DFT results

According to r2SCAN+rVV10, cubic TiTc(100) on top of monoclinic boron carbide (010) has a shortest distance across of 2.07 Å and an interface dipole of -0.52 eV.
At the r2SCAN+rVV10 with HSE06 band edges level, the Cl_O defect in C6H4N4O3Zn [P21/c] (4e (0.29, 0.55, 0.7), μi from equilibrium with the host's decomposition phases) shows a formation energy with Fermi level at valence band top (charge +1) of -0.31 eV and a formation energy with Fermi level at valence band top (charge 0) of 0.95 eV.